- tetragonal ZrTiAs (100) [I4/mmm], film 5.6 angstroms in thickness: DFT-r2SCAN electron work function 3.7 eV
- trigonal TiTa2WN4 (11-20) [P3m1], film 7.2 angstroms in thickness: DFT-r2SCAN electron work function 4.5 eV